## Mg5PdAu4 (space group P4/mmm)
r²SCAN results
partial DOS of Pd 4d states at EF per eV and Pd atom: 0.15
partial DOS of Au 5d states at EF per eV and Au atom: 0.046

## P2H4I3 (space group C2/c)
r2SCAN+rVV10 results
partial DOS of P 3p states at EF per eV and P atom: 0.045
partial DOS of H 1s states at EF per eV and H atom: 0.00
partial DOS of I 5p states at EF per eV and I atom: 0.059

## tetragonal ScTi2Ni9 (space group P4/mmm, #123)
r²SCAN results
partial DOS of Sc 3d states at EF per eV and Sc atom: 0.059
partial DOS of Ti 3d states at EF per eV and Ti atom: 0.10
partial DOS of Ni 3d states at EF per eV and Ni atom: 0.51

## MgAg4Au4 (space group I4/mmm)
r²SCAN results
partial DOS of Ag 4d states at EF per eV and Ag atom: 0.050
partial DOS of Au 5d states at EF per eV and Au atom: 0.076

## monoclinic Sr3PtGe3 (space group C2/m, #12)
r²SCAN results
partial DOS of Sr 4d states at EF per eV and Sr atom: 0.28
partial DOS of Pt 5d states at EF per eV and Pt atom: 0.30
partial DOS of Ge 4s states at EF per eV and Ge atom: 0.024
partial DOS of Ge 4p states at EF per eV and Ge atom: 0.35

## Ag3NiBr8 (space group C2/m)
r2SCAN+U+rVV10 results
partial DOS of Ag 4d states at EF per eV and Ag atom: 0.51
partial DOS of Ni 3d states at EF per eV and Ni atom: 0.019
partial DOS of Br 4p states at EF per eV and Br atom: 0.51

## monoclinic Ba3RuO6 (space group C2/m, #12)
r²SCAN results
partial DOS of Ba 5d states at EF per eV and Ba atom: 0.089
partial DOS of Ru 4d states at EF per eV and Ru atom: 1.89
partial DOS of O 2p states at EF per eV and O atom: 0.41

## rhombohedral CaRuIr2Ga4 (space group R-3m, #166)
r²SCAN results
partial DOS of Ca 3d states at EF per eV and Ca atom: 0.17
partial DOS of Ru 4d states at EF per eV and Ru atom: 0.73
partial DOS of Ir 5d states at EF per eV and Ir atom: 0.47
partial DOS of Ga 4s states at EF per eV and Ga atom: 0.052
partial DOS of Ga 4p states at EF per eV and Ga atom: 0.17